Simulation summary

NbW2IrO8 (space group Cmmm) | DFT (LDA) (remark: doubtful) | density of states within about 0.4 eV of the Fermi level 0.477 states/eV per atom
SrHfMn<sub>2</sub>Ga<sub>10</sub> (space group Pmmm) | DFT (r2SCAN) | density of states within about 0.4 eV of the Fermi level 0.557 states/eV per atom
Sn<sub>3</sub>GeSi<sub>3</sub> (space group Cm), sheared by +0.75% between the [001] and [010] axes | DFT (PBEsol) | density of states within about 0.4 eV of the Fermi level 0.084 states/eV per atom | energy relative to the unstrained cell 0.188 meV/atom | shear stress 0.322 GPa
Te (space group C2/m), at 0.5 GPa | PBEsol+SOC (remark: doubtful: the k-mesh, or the interpolation on it, may be too coarse) | density of states within about 0.4 eV of the Fermi level 0.483 states/eV per atom